Calculated properties

Compound; System; Method; Remark; Result
amorphous HfO2 with 6.7 OH/nm² after O-H* + Ru(cymene)(chd) → O-Ru(cymene)(chd·H)*; reaction Ru(cymene)(chd·H)* + H2 → Ru(chd·H)(H2)* + cymene (with the co-reactant's H-H bond parted), 1.19 nm² cell; rev-vdW-DF2//r2SCAN+rVV10; "not checked against measurements; a structure isn't fully relaxed; one patch of a glass that a learned potential made"; "ΔE_rxn (separated reactants → adsorbed products) 0.18 eV; reaction energy from the separated reactants to the separated products 0.84 eV; ΔE, separated reactants → separated products, annealed surface 0.39 eV; energy cost of desorbing the volatile by-product 0.67 eV"
bare (0001) face of ruthenium; "reaction Ru(tmm)(CO)3 → C7H5O3Ru* + H* (by C-H scission; Ru(tmm)(CO)3 = tricarbonyl(trimethylenemethane)ruthenium) at a full inhibitor layer of butylsilane (bound by SiH3(nBu) → SiC4H10* + H2; 6.3 per nm²), 1.57 nm² cell, gas at 10 Pa"; transition-state theory on rev-vdW-DF2//r2SCAN+rVV10; "not checked against measurements; a surface atom is drawn up, over an unknown barrier; from a constrained structure, not a true saddle; the final products' energy is unknown; the reference layer relaxed to a lower form; with estimated vibrations"; "log10 of the net rate per site in s⁻¹ at 150 °C, ignoring competing reactions -97.9; log10 of the net rate per site in s⁻¹ at 250 °C, ignoring competing reactions -79.5; log10 of the net rate per site in s⁻¹ at 350 °C, ignoring competing reactions -66.9"